First-principles data

Calculations on solid Al2(C6H9F3NO)2(Me)4 (C6H9F3NO has SMILES CC(C)(C)N=C([O-])C(F)(F)F) (molecular crystal, SG P21/c, 2 f.u./primitive cell, disordered structure treated as ordered) with rev-vdW-DF2 yield a shortest intermolecular Al-F contact of 4.21 Å.